DFT results

formula	case	theory	remark	result
non-crystalline In-Zn oxide of metal composition In:Zn = 1:1	Zn atom (neighbours O at 1.85, 1.89 and 1.94 Å; nearest metal Zn at 2.93 Å; 2.16 Å from the defect) at an O vacancy (charge +2; the missing O was bonded to 1 In and 3 Zn; nearest metals Zn at 2.0 Å, Zn at 2.2 Å, Zn at 2.5 Å, In at 2.6 Å and Zn at 3.4 Å)	r²SCAN ΔSCF	not checked against measurements; a learned potential made the glass; without the cell's charged background, about 0.2 eV higher per unit of positive charge	Zn 2p binding energy relative to the average for zinc in the defect-free film 0.91 eV
gas-phase dissociative electron attachment e⁻ + In(NMe2) → In + NMe2⁻	-	PBE0-D3(BJ)//ωB97X-D3(BJ)	not checked against measurements	thermochemical threshold at 0 K 1.96 eV